DFT-r2SCAN gives NbAu [Cmme] a ΔE_f of -0.1 eV atom⁻¹. DFT-r2SCAN gives TaAl₂₈ [I-43m] a ΔE_f of 0.0 eV atom⁻¹. r2SCAN+rVV10 predicts that Co(IO3)2·4H2O [P21/c] has a ΔE_f of -0.9 eV atom⁻¹. As measured, Co(IO3)2(H2O)4 (phase not stated) has a formation enthalpy of -1682 kJ/mol (298 K). DFT-r2SCAN gives Am₂CmN₃ [P-3m1] a ΔE_f of -1.4 eV atom⁻¹. r2SCAN+rVV10 gives RbCe₂CuS₄ [Cmcm] a ΔE_f of -1.9 eV atom⁻¹. DFT-r2SCAN gives Hf₄Cu₂O [Fd-3m] a ΔE_f of -0.9 eV atom⁻¹. r2SCAN+rVV10 predicts that Cs₂PuCl₄F₂ [C2/m] has a ΔE_f of -2.8 eV atom⁻¹. DFT-r2SCAN predicts that EuRuTeO6 [P-31c] has a ΔE_f of -1.8 eV atom⁻¹. r2SCAN+rVV10 gives RaPrCuS₃ [Cmcm] a ΔE_f of -1.9 eV atom⁻¹. DFT-r2SCAN predicts that Ti₄Ga₂CO [P-3m1] has a ΔE_f of -1.2 eV atom⁻¹. DFT-r2SCAN gives Pu₃Al [Pm-3m] a ΔE_f of -0.3 eV atom⁻¹. DFT-r2SCAN predicts that In4Sn5 [C2/m] has a ΔE_f of 0.1 eV atom⁻¹.